{"formula": "monostrontium ruthenate", "sg": "P63mc, hexagonal", "xc": "HSE06", "calculated VBM–CBM gap [eV]": 0.00, "expt.": "SrRuO3 (phase not stated): band gap 0 eV (metallic, no gap)"}
{"formula": "Cl2FLa", "sg": "R3m, rhombohedral", "case": "+1% uniaxial strain along [1-100]", "xc": "rSCAN", "calculated VBM–CBM gap [eV]": 4.75}
{"formula": "FeGe3Mn2", "sg": "Cmmm, orthorhombic", "xc": "HSE06", "calculated VBM–CBM gap [eV]": 0.00}
{"formula": "BiHf6In", "sg": "Pm-3, cubic", "xc": "r2SCAN", "calculated VBM–CBM gap [eV]": 0.00}
{"formula": "Al3As4In4P3", "sg": "R3m, rhombohedral", "case": "at 4.5 GPa", "xc": "TASK", "calculated VBM–CBM gap [eV]": 1.98}
{"formula": "Ge2RuV5", "sg": "P-4m2, tetragonal", "case": "-2.4% uniaxial strain along [100]", "xc": "WC", "calculated VBM–CBM gap [eV]": 0.00}
{"formula": "Ti3V3MoCo", "sg": "Fmm2", "xc": "PBEsol", "calculated VBM–CBM gap [eV]": 0.00}
{"formula": "BiO2S3SbSr2", "sg": "P1, triclinic", "xc": "r2SCAN", "calculated VBM–CBM gap [eV]": 1.53}